- Ga4N3P [Amm2]: PBEsol bulk modulus K 141 GPa
- Br6 Cs2 K1 V1 [Fm-3m, no. 225], FM state: LDA (remark: doubtful: it includes the strain energy of another functional's geometry) formation energy from the elements -1.80 eV/atom
- Al1 Bi2 Cl1 S4 [C2/m, no. 12]: r2SCAN effective mass of electrons 0.43 m_e
- TiCu2Al [P4/mmm]: r2SCAN (remark: without LO-TO splitting) top zone-centre optical mode 293 cm^-1
- S1 Se1 Sn1 Zn1 [P3m1, no. 156]: HSE06 (remark: doubtful: it includes the strain energy of another functional's geometry) formation energy from the elements -0.52 eV/atom
- CaGaSbS [R3m]: r2SCAN (remark: doubtful) harmonic mean of the directional hole effective masses 0.174 m_e
- Al4 Cr3 [I4/mmm, no. 139]: SCAN+rVV10 (remark: doubtful: it includes the strain energy of another functional's geometry) formation energy from the elements -0.09 eV/atom
- Cu6 Ir1 [C2/m, no. 12]: PBEsol density ρ 11.50 g cm⁻³, average nearest-neighbor distance 2.514 angstrom, unit-cell parameter a 8.504 angstrom, lattice parameter b 2.558 angstrom, c-axis lattice parameter 7.644 angstrom, interaxial angle β in the conventional cell 95.11 degrees
- Ge3 O8 Sr2 [C2/m, no. 12]: MGGAC theoretical energy gap 3.92 eV
- corundum-type Ti2O3 [R-3c], +3% uniaxial strain along [1-100], other dimensions held: GFN1-xTB (tight binding) electronic density of states near the Fermi level (within about 0.2 eV) 1.990 states/eV per atom, ΔE vs. the undeformed cell 6.665 meV per atom, uniaxial stress (tension positive) 6.758 GPa
- Ca1 Co1 O8 S2 [C2/m, no. 12], parallel spins: LDA net magnetization 0.25 μ_B/atom
- TaNbN2 [Pmm2], Pmm2 order with 33% unlike pairs: SevenNet-0 (machine-learned potential) atomic volume 11.6 A^3/atom